With r2SCAN+rVV10, we obtain for wz-GaN with a cation-site Sc concentration of 16.7% ((0001) film at +1% biaxial strain, one quasi-random Ga40Sc8N48 cell) a mean Z*$_⊥$(Ga), perpendicular to c of 2.68 e, a Z*$_{33}$(Ga), mean, with axis 3 along c of 2.79 e, a mean Z*$_⊥$(Sc), perpendicular to c of 2.99 e, a Z*$_{33}$(Sc), mean, with axis 3 along c of 3.33 e, a mean Z*$_⊥$(N), perpendicular to c of -2.73 e and a Z*$_{33}$(N), mean, with axis 3 along c of -2.88 e.